First-principles data

* Zn<sub>2</sub>Sn<sub>2</sub>Sb<sub>3</sub>P (space group P1): PBEsol mixing enthalpy with respect to I-42d ZnSnSb<sub>2</sub> and I-42d ZnSnP<sub>2</sub> 18.43 meV/atom
* ZnSnSbP (space group Cc): MACE-MPA-0+D3(BJ) (machine-learned potential) mixing enthalpy with respect to I-42d ZnSnSb<sub>2</sub> and I-42d ZnSnP<sub>2</sub> 18.20 meV/atom